{"compound": "InGaZnO4 (amorphous, low density, 5.24 g/cm³)", "system": "In atom (bonded to 5 O; to 6 O without the defect; 3.89 Å from the defect) at interstitial H (charge -1; as H on metal; nearest metals Ga at 1.6 Å, In at 2.0 Å, Ga at 2.9 Å, Ga at 3.1 Å and Ga at 3.1 Å)", "method": "HSE06 on r²SCAN geometries", "remark": "such values missed their lab check, which had only other elements; a learned potential made the glass; usually not the lowest form at this charge", "nuclear quadrupole interaction constant C_Q(¹¹⁵In) [MHz]": -266}